First-principles data

| Formula | Symmetry | Case | Theory | Result |
|---|---|---|---|---|
| Fe2Ni3Ge | P-3m1 | - | TM | electronic density of states near the Fermi level (within about 0.4 eV) 0.756 states/eV per atom; spin polarization near E$_F$ -38.35 %; max. atomic spin moment m$_s$ 2.733 μ_B |
| hexagonal Ba$_5$Ga$_5$Sn | P-6m2 | ε$_{biax}$ = +3.6% in the (0001) plane, all other strains zero | r2SCAN | electronic density of states near the Fermi level (within about 0.4 eV) 0.373 states/eV per atom; E$_{strained}$ − E$_{unstrained}$ 15.13 meV atom⁻¹; average in-plane stress (tensile positive) 1.518 GPa |